{"compound": "CrP", "space_group": "P6_3/mmc", "method": "DFT (PBE)", "electronic DOS in a window of about ±0.2 eV centered on the Fermi energy [states/eV per atom]": 0.602, "average vF [10⁵ m/s]": 3.536}
{"compound": "Zn3CSe", "space_group": "P3m1", "method": "DFT (PBE)", "electronic DOS in a window of about ±0.2 eV centered on the Fermi energy [states/eV per atom]": 0.081}